Q: What does r2SCAN+rVV10 with HSE06 band edges give for Vac_{C} in C12H12Br2CdN2O2 [P-1, triclinic] (site 2i at 0.41 0.83 0.52, in equilibrium with the phases into which the crystal would decompose) (remark: further charges may be stable)?
A: The ΔE_f(q = 0) with the Fermi energy at the VBM is 0.89 eV and the ΔE_f(q = -1) with the Fermi energy at the VBM is 4.56 eV.

Task: estimate the r2SCAN+rVV10 with HSE06 band edges result for Vac_{Sb} in RbSb2 [C2/m, monoclinic] (site 4i at 0.43 0 0.18, in the growth that favours it most).
Answer: ΔE_f(q = 0) with the Fermi energy at the VBM 0.96 eV and ΔE_f(q = -1) with the Fermi energy at the VBM 1.04 eV

Task: estimate the r2SCAN with HSE06 band edges result for Vac_{P} in chalcopyrite magnesium germanium phosphide (in the growth that favours it most) (remark: further charges may be stable).
Answer: ΔE_f(q = +3) with the Fermi energy at the VBM 1.40 eV, ΔE_f(q = +2) with the Fermi energy at the VBM 1.46 eV, ΔE_f(q = +1) with the Fermi energy at the VBM 1.49 eV, ΔE_f(q = 0) with the Fermi energy at the VBM 2.23 eV, ΔE_f(q = -1) with the Fermi energy at the VBM 3.32 eV and ΔE_f(q = -2) with the Fermi energy at the VBM 5.73 eV

Q: What does r2SCAN+rVV10 with HSE06 band edges give for Al on Zn's site in MgZnSe2 [Pmc21] (in the growth that favours it most)?
A: The ΔE_f(q = +1) with the Fermi energy at the VBM is -1.86 eV, the ΔE_f(q = 0) with the Fermi energy at the VBM is 1.09 eV and the ΔE_f(q = -1) with the Fermi energy at the VBM is 4.37 eV.

Q: What does r2SCAN with HSE06 band edges give for Vac_{Ga} in monoclinic gallium(III) selenide (site 4a at 0 0.09 0, in the growth that favours it most)?
A: The ΔE_f(q = +1) with the Fermi energy at the VBM is 1.33 eV, the ΔE_f(q = 0) with the Fermi energy at the VBM is 1.77 eV, the ΔE_f(q = -1) with the Fermi energy at the VBM is 1.97 eV, the ΔE_f(q = -2) with the Fermi energy at the VBM is 3.49 eV and the ΔE_f(q = -3) with the Fermi energy at the VBM is 5.21 eV.

Task: estimate the r2SCAN+rVV10 with HSE06 band edges result for Vac_{Te} in ordered Mg0.5Cd0.5Te [I-42d, tetragonal] (in the growth that favours it most) (remark: further charges may be stable).
Answer: ΔE_f(q = +2) with the Fermi energy at the VBM -0.02 eV, ΔE_f(q = +1) with the Fermi energy at the VBM 1.53 eV, ΔE_f(q = 0) with the Fermi energy at the VBM 2.15 eV, ΔE_f(q = -1) with the Fermi energy at the VBM 4.34 eV and ΔE_f(q = -2) with the Fermi energy at the VBM 6.45 eV

Task: estimate the r2SCAN+rVV10 with HSE06 band edges result for Cu vacancy in Cu6NbVTe8 [P-42m] (site 2f at 0.5 0 0.5, in the growth that favours it most).
Answer: ΔE_f(q = 0) with the Fermi energy at the VBM 1.09 eV and ΔE_f(q = -1) with the Fermi energy at the VBM 1.16 eV

Q: What does r2SCAN with HSE06 band edges give for Cr_{Zn} in La3ZnAlS7 [P6_3, hexagonal] (in the growth that favours it most) (remark: further charges may be stable)?
A: The ΔE_f(q = +2) with the Fermi energy at the VBM is -1.57 eV, the ΔE_f(q = +1) with the Fermi energy at the VBM is -1.58 eV, the ΔE_f(q = 0) with the Fermi energy at the VBM is 0.59 eV, the ΔE_f(q = -1) with the Fermi energy at the VBM is 2.73 eV and the ΔE_f(q = -2) with the Fermi energy at the VBM is 5.77 eV.